Crystal  Space group  System  Functional  Remark  Result
YScN2  P3m1  -  LDA  doubtful: it includes the strain energy of another functional's geometry  enthalpy of formation -2.12 eV per atom
Hf3TiAl2C2  P3m1  -  r2SCAN  -  D(E) averaged from about 0.2 eV below to about 0.2 eV above EF 0.301 states/eV per atom
Fe2Co3Mn3  R-3m  -  PBEsol  -  volume 10.8 Å³ per atom
CdHgBr4  P-4m2  +1.5% biaxial strain in the (001) plane, other dimensions held  PBE+D3(BJ)  -  mean high-frequency relative permittivity 4.213
beta-Ga2O3  C2/m  +1% biaxial strain in the (100) plane  GFN1-xTB (tight binding)  -  energy relative to the unstrained structure 0.843 meV per atom; average in-plane stress (tensile positive) 1.213 GPa
Cd2ZnTe3  P3m1  -1.2% biaxial strain in the (0001) plane  bond-order (force field)  -  volume 31.3 Å³ per atom
Sc3Al2N5  Immm  +3% shear strain between [100] and [001]  LDA  -  reciprocal of the direction-averaged inverse hole effective mass 0.407 m_e; energy relative to the unstrained structure 3.600 meV per atom; shear stress 3.900 GPa
Ba2ZrPbO6  I4/m  +1.6% biaxial strain in the (001) plane  MACE-MPA-0 (machine-learned potential)  -  volume 16.2 Å³ per atom